DFT results

Formula, Space group, Case, Method, Result
La5Ge4, Pnma, -, r²SCAN, density 6.27 g/cm³; energy above competing phases 13 meV/atom; cohesive energy 4.86 eV/atom; states at Fermi level 0.29 per eV per atom
Nd2O2(O2), C2/m, -, r²SCAN, density 6.70 g/cm³; energy above competing phases -59 meV/atom
MnSi35C36, P3m1, -, r²SCAN, density 3.27 g/cm³; energy above competing phases 40 meV/atom; cohesive energy 6.38 eV/atom; states at Fermi level 0.04 per eV per atom
Mo-Tc-Ni compound Mo16TcNi31, Fmm2, spin-unpolarized, r²SCAN, density 9.85 g/cm³; cohesive energy 5.04 eV/atom; states at Fermi level 0.674 per eV per atom